First-principles data

formula, case, method, remark, result
isolated Na⁰–Ag⁰ atom pair, "lowest-lying state found, classical elastic scattering, repulsive part of the interaction, Na initially at rest, vs. Ag lab kinetic energy", scalar-relativistic r²SCAN, not checked against measurements, nuclear stopping cross section (at 569 eV) 580 eV Å²; nuclear stopping cross section (at 1708 eV) 1020 eV Å²; nuclear stopping cross section (at 5692 eV) 1680 eV Å²; nuclear stopping cross section (at 17076 eV) 2380 eV Å²
an isolated pair of neutral Ni and Pd atoms, "lowest electronic state found, classical scattering by the repulsive part of the potential, Ni striking Pd at rest, by laboratory energy", scalar-relativistic r²SCAN, not checked against measurements, nuclear stopping cross section (at 155 eV) 282 eV Å²; nuclear stopping cross section (at 465 eV) 536 eV Å²; nuclear stopping cross section (at 1552 eV) 996 eV Å²; nuclear stopping cross section (at 4655 eV) 1640 eV Å²
an isolated pair of neutral Sc and Ni atoms, "lowest electronic state found, classical scattering by the repulsive part of the potential, Sc striking Ni at rest, by laboratory energy", scalar-relativistic r²SCAN, not checked against measurements, nuclear stopping cross section (at 177 eV) 257 eV Å²; nuclear stopping cross section (at 530 eV) 477 eV Å²; nuclear stopping cross section (at 1766 eV) 869 eV Å²; nuclear stopping cross section (at 5298 eV) 1320 eV Å²
isolated Sn⁰–Bi⁰ atom pair, "lowest-lying state found, classical elastic scattering, repulsive part of the interaction, Bi initially at rest, vs. Sn lab kinetic energy", scalar-relativistic r²SCAN, not checked against measurements, nuclear stopping cross section (at 157 eV) 434 eV Å²; nuclear stopping cross section (at 470 eV) 864 eV Å²; nuclear stopping cross section (at 1568 eV) 1690 eV Å²; nuclear stopping cross section (at 4704 eV) 2820 eV Å²
isolated Al⁰–Hg⁰ atom pair, "lowest-lying state found, classical elastic scattering, repulsive part of the interaction, Hg initially at rest, vs. Al lab kinetic energy", scalar-relativistic r²SCAN, not checked against measurements, nuclear stopping cross section (at 113 eV) 97.0 eV Å²; nuclear stopping cross section (at 340 eV) 179 eV Å²; nuclear stopping cross section (at 1135 eV) 308 eV Å²; nuclear stopping cross section (at 3404 eV) 464 eV Å²
isolated Mg⁰–Sc⁰ atom pair, "lowest-lying state found, classical elastic scattering, repulsive part of the interaction, Mg initially at rest, vs. Sc lab kinetic energy", scalar-relativistic r²SCAN, not checked against measurements, nuclear stopping cross section (at 285 eV) 411 eV Å²; nuclear stopping cross section (at 855 eV) 634 eV Å²; nuclear stopping cross section (at 2850 eV) 940 eV Å²; nuclear stopping cross section (at 8549 eV) 1220 eV Å²
isolated Ca⁰–Xe⁰ atom pair, "lowest-lying state found, classical elastic scattering, repulsive part of the interaction, Ca initially at rest, vs. Xe lab kinetic energy", scalar-relativistic r²SCAN, not checked against measurements, nuclear stopping cross section (at 428 eV) 810 eV Å²; nuclear stopping cross section (at 1283 eV) 1400 eV Å²; nuclear stopping cross section (at 4276 eV) 2270 eV Å²; nuclear stopping cross section (at 12828 eV) 3370 eV Å²
an isolated pair of neutral Sc and Ag atoms, "lowest electronic state found, classical scattering by the repulsive part of the potential, Sc striking Ag at rest, by laboratory energy", scalar-relativistic r²SCAN, not checked against measurements, nuclear stopping cross section (at 142 eV) 237 eV Å²; nuclear stopping cross section (at 425 eV) 439 eV Å²; nuclear stopping cross section (at 1417 eV) 806 eV Å²; nuclear stopping cross section (at 4250 eV) 1230 eV Å²
an isolated pair of neutral Ar and Cr atoms, "lowest electronic state found, classical scattering by the repulsive part of the potential, Cr striking Ar at rest, by laboratory energy", scalar-relativistic r²SCAN, not checked against measurements, nuclear stopping cross section (at 230 eV) 373 eV Å²; nuclear stopping cross section (at 690 eV) 639 eV Å²; nuclear stopping cross section (at 2302 eV) 1070 eV Å²; nuclear stopping cross section (at 6905 eV) 1480 eV Å²
isolated Na⁰–Ta⁰ atom pair, "lowest-lying state found, classical elastic scattering, repulsive part of the interaction, Ta initially at rest, vs. Na lab kinetic energy", scalar-relativistic r²SCAN, not checked against measurements, nuclear stopping cross section (at 113 eV) 81.1 eV Å²; nuclear stopping cross section (at 338 eV) 141 eV Å²; nuclear stopping cross section (at 1127 eV) 243 eV Å²; nuclear stopping cross section (at 3381 eV) 366 eV Å²
an isolated pair of neutral P and Zr atoms, "lowest electronic state found, classical scattering by the repulsive part of the potential, P striking Zr at rest, by laboratory energy", scalar-relativistic r²SCAN, not checked against measurements, nuclear stopping cross section (at 134 eV) 197 eV Å²; nuclear stopping cross section (at 402 eV) 355 eV Å²; nuclear stopping cross section (at 1340 eV) 569 eV Å²; nuclear stopping cross section (at 4019 eV) 813 eV Å²
isolated Zn⁰–Tl⁰ atom pair, "lowest-lying state found, classical elastic scattering, repulsive part of the interaction, Tl initially at rest, vs. Zn lab kinetic energy", scalar-relativistic r²SCAN, not checked against measurements, nuclear stopping cross section (at 132 eV) 232 eV Å²; nuclear stopping cross section (at 396 eV) 451 eV Å²; nuclear stopping cross section (at 1320 eV) 843 eV Å²; nuclear stopping cross section (at 3960 eV) 1400 eV Å²
isolated As⁰–Zr⁰ atom pair, "lowest-lying state found, classical elastic scattering, repulsive part of the interaction, As initially at rest, vs. Zr lab kinetic energy", scalar-relativistic r²SCAN, not checked against measurements, nuclear stopping cross section (at 222 eV) 496 eV Å²; nuclear stopping cross section (at 665 eV) 915 eV Å²; nuclear stopping cross section (at 2218 eV) 1620 eV Å²; nuclear stopping cross section (at 6653 eV) 2600 eV Å²
isolated Sc⁰–Tl⁰ atom pair, "lowest-lying state found, classical elastic scattering, repulsive part of the interaction, Sc initially at rest, vs. Tl lab kinetic energy", scalar-relativistic r²SCAN, not checked against measurements, nuclear stopping cross section (at 555 eV) 793 eV Å²; nuclear stopping cross section (at 1664 eV) 1450 eV Å²; nuclear stopping cross section (at 5546 eV) 2630 eV Å²; nuclear stopping cross section (at 16639 eV) 4170 eV Å²
isolated W⁰–Tl⁰ atom pair, "lowest-lying state found, classical elastic scattering, repulsive part of the interaction, Tl initially at rest, vs. W lab kinetic energy", scalar-relativistic r²SCAN, not checked against measurements, nuclear stopping cross section (at 190 eV) 560 eV Å²; nuclear stopping cross section (at 570 eV) 1090 eV Å²; nuclear stopping cross section (at 1900 eV) 2160 eV Å²; nuclear stopping cross section (at 5699 eV) 3780 eV Å²
isolated Zn⁰–Ru⁰ atom pair, "lowest-lying state found, classical elastic scattering, repulsive part of the interaction, Ru initially at rest, vs. Zn lab kinetic energy", scalar-relativistic r²SCAN, not checked against measurements, nuclear stopping cross section (at 165 eV) 322 eV Å²; nuclear stopping cross section (at 494 eV) 607 eV Å²; nuclear stopping cross section (at 1647 eV) 1120 eV Å²; nuclear stopping cross section (at 4941 eV) 1830 eV Å²
isolated Li⁰–Fe⁰ atom pair, "lowest-lying state found, classical elastic scattering, repulsive part of the interaction, Fe initially at rest, vs. Li lab kinetic energy", scalar-relativistic r²SCAN, not checked against measurements, nuclear stopping cross section (at 112 eV) 32.1 eV Å²; nuclear stopping cross section (at 337 eV) 48.4 eV Å²; nuclear stopping cross section (at 1124 eV) 65.9 eV Å²; nuclear stopping cross section (at 3373 eV) 74.8 eV Å²
isolated Li⁰–Mn⁰ atom pair, "lowest-lying state found, classical elastic scattering, repulsive part of the interaction, Li initially at rest, vs. Mn lab kinetic energy", scalar-relativistic r²SCAN, not checked against measurements, nuclear stopping cross section (at 892 eV) 264 eV Å²; nuclear stopping cross section (at 2675 eV) 392 eV Å²; nuclear stopping cross section (at 8916 eV) 528 eV Å²; nuclear stopping cross section (at 26748 eV) 591 eV Å²
isolated Mn⁰–Rb⁰ atom pair, "lowest-lying state found, classical elastic scattering, repulsive part of the interaction, Rb initially at rest, vs. Mn lab kinetic energy", scalar-relativistic r²SCAN, not checked against measurements, nuclear stopping cross section (at 164 eV) 306 eV Å²; nuclear stopping cross section (at 493 eV) 566 eV Å²; nuclear stopping cross section (at 1643 eV) 1020 eV Å²; nuclear stopping cross section (at 4928 eV) 1530 eV Å²
isolated Si⁰–Ta⁰ atom pair, "lowest-lying state found, classical elastic scattering, repulsive part of the interaction, Ta initially at rest, vs. Si lab kinetic energy", scalar-relativistic r²SCAN, not checked against measurements, nuclear stopping cross section (at 116 eV) 105 eV Å²; nuclear stopping cross section (at 347 eV) 194 eV Å²; nuclear stopping cross section (at 1155 eV) 333 eV Å²; nuclear stopping cross section (at 3466 eV) 508 eV Å²
isolated Fe⁰–Zr⁰ atom pair, "lowest-lying state found, classical elastic scattering, repulsive part of the interaction, Fe initially at rest, vs. Zr lab kinetic energy", scalar-relativistic r²SCAN, not checked against measurements, nuclear stopping cross section (at 263 eV) 434 eV Å²; nuclear stopping cross section (at 790 eV) 860 eV Å²; nuclear stopping cross section (at 2634 eV) 1660 eV Å²; nuclear stopping cross section (at 7901 eV) 2600 eV Å²
an isolated pair of neutral Kr and Os atoms, "lowest electronic state found, classical scattering by the repulsive part of the potential, Kr striking Os at rest, by laboratory energy", scalar-relativistic r²SCAN, not checked against measurements, nuclear stopping cross section (at 144 eV) 304 eV Å²; nuclear stopping cross section (at 432 eV) 593 eV Å²; nuclear stopping cross section (at 1441 eV) 1120 eV Å²; nuclear stopping cross section (at 4322 eV) 1860 eV Å²
isolated Cl⁰–K⁰ atom pair, "lowest-lying state found, classical elastic scattering, repulsive part of the interaction, Cl initially at rest, vs. K lab kinetic energy", scalar-relativistic r²SCAN, not checked against measurements, nuclear stopping cross section (at 210 eV) 370 eV Å²; nuclear stopping cross section (at 631 eV) 633 eV Å²; nuclear stopping cross section (at 2103 eV) 927 eV Å²; nuclear stopping cross section (at 6309 eV) 1200 eV Å²
an isolated pair of neutral Ne and Ba atoms, "lowest electronic state found, classical scattering by the repulsive part of the potential, Ne striking Ba at rest, by laboratory energy", scalar-relativistic r²SCAN, not checked against measurements, nuclear stopping cross section (at 115 eV) 91.7 eV Å²; nuclear stopping cross section (at 344 eV) 164 eV Å²; nuclear stopping cross section (at 1147 eV) 274 eV Å²